| formula | case | method | result |
|---|---|---|---|
| the product complex of the gas-phase silylation ZrF4 + Si2H6 → Zr(SiH3)F3 + SiH3F | singlet | ωB97X-D3(BJ) | d(Si–F) for the bond formed by the reaction 1.65 Å; bond order (Mayer) of the Si–F bond formed on going from reactants to products 0.85 |
| gaseous SiFCl2⁺ | singlet, cation of: dichlorofluorosilyl radical | ωB97X-D3(BJ) | R_Si–F 1.539 Å; distance from central Si to ligand Cl 1.931 Å; θ_Cl-Si-Cl 124 °; Cl–Si–F angle 118 ° |
| second intermediate in the aqueous cleavage of the Si-F bond of SiF3-F by HO2⁻ (keeping its O-O bond) | 3 further explicit waters, etchant at 1 mol/L, associative path; at this point: adduct | B3LYP-D4/C-PCM | length of the Si–F bond to the leaving group 1.684 Å |
| pre-reaction complex of the gas-phase silylation AlF₃ + Si₂H₆ → Al(SiH₃)F₂ + SiH₃F | spin multiplicity 1 | ωB97X-D3(BJ) | d(Si–F) for the bond formed by the reaction 3.08 Å; bond order (Mayer) of the Si–F bond formed on going from reactants to products 0.03 |
| gaseous SiF | - | PBE0-D3(BJ) | Si-F internuclear separation (center-ligand) 1.612 Å; IAO atomic charge at the Si center 0.53 e; q_Bader(Si), central atom 0.88 e |
| second transition state in the aqueous cleavage of the Si-F bond of SiH3-F by water | 3 further explicit waters, in pure water, associative path; at this point: 2 H transfers | B3LYP-D4/C-PCM | length of the Si–F bond to the leaving group 1.767 Å; magnitude of the imaginary wavenumber 328 cm⁻¹ |
| the transition state of the gas-phase silylation MoF6 + Si2H6 → Mo(SiH3)F5 + SiH3F | singlet path | ωB97X-D3(BJ) | incipient Si–F bond distance 2.09 Å; forming-bond Si-F Mayer BO 0.28 |
| initial complex of RhF₆ with SiH₂Cl₂ on the gas-phase ligand-exchange pathway to RhClF₅ + SiH₂ClF | quartet PES | ωB97X-D3(BJ) | d(Si–F) for the bond formed by the reaction 1.68 Å; bond order (Mayer) of the Si–F bond formed on going from reactants to products 0.77 |
| gaseous SiFCl3 | name: trichlorofluorosilane | ωB97X-D3(BJ) | R_Si–F 1.579 Å; distance from central Si to ligand Cl 2.012 Å; θ_Cl-Si-Cl 110 °; smallest angle between Si–Cl and Si–F bonds at the same Si atom 108 °; max. bond angle Cl-Si-F 109 ° |
| transition structure for formation of WOClF₃ and SiH₂ClF via gas-phase ligand exchange of WOF₄ with SiH₂Cl₂ | reaction path with spin multiplicity 1 | ωB97X-D3(BJ) | incipient Si–F bond distance 1.79 Å; forming-bond Si-F Mayer BO 0.64 |